We ran PBE+D3(BJ) on Mg6Al3BS12 (Pm, monoclinic) (remark: doubtful: it includes the strain energy of another functional's geometry) and found that its mixing enthalpy with respect to Pnnm Mg3B2S6 and Pnnm Mg3Al2S6 is 5.819 meV per atom.